Simulation summary

Formula & System & Method & Remark & Result \\
\hline
the second transition state in the aqueous cleavage of the Ge-F bond of Ge(OH)3-F by HCl & 3 further explicit waters, etchant at 1 mol/L, its parts already together, associative path; at this point: Ge-F breaks and H transfer & ωB97M-V/SMD//B3LYP-D4 & - & Ge-F Wiberg bond order (bond to the leaving group) 0.18; intrinsic atomic orbital charge on the central Ge 1.61 e; intrinsic atomic orbital charge on the leaving F -0.61 e \\
interstitial H in amorphous In-Ga-Zn-O with an In:Ga:Zn atomic ratio of 1:4:1 & S1 (174-atom structural model) & DD-PBE0 & a learned potential made the glass; the activation energy is too high, to judge by measurements & long-range migration barrier from the deepest site (charge +1) 1.37 eV \\